{"formula": "N6Nb3Ta2V", "sg": "P3m1, No. 156", "case": "P3m1 atomic arrangement with 0% mixed pairs", "xc": "DFT (r2SCAN)", "computed Eg [eV]": 0.00}